Compound, Space group, Case, Functional, Remark, Result
Br2Cl2Cs2Pb, "I4/mmm, no. 139", -, PBEsol, -, elastic constant C13 7.23 GPa; elastic constant C33 30.37 GPa; elastic constant C44 3.51 GPa; Poisson's ratio (Hill average) 0.323; longitudinal speed of sound in a polycrystal 2.503 km/s; transverse speed of sound in a polycrystal 1.279 km/s
Hf3Mo2Pd, "Cmmm, no. 65", "(010) slab, 20.6 Å slab", LDA, doubtful: it includes the strain energy of another functional's geometry, surface energy 2.9 J/m²
YAG (Al5O12Y3), -, "Zr dopant on an Y site (Zr_{Y}), 1-in-12 replacement", PBEsol, -, net spin moment of the cell 1 μB; largest spin moment on one atom 0.382 μB
Au4Zn, "R-3m, no. 166", "(10-11) slab, 10.0 Å slab", TM, -, density of states within about 0.2 eV of the Fermi level 0.312 states/eV per atom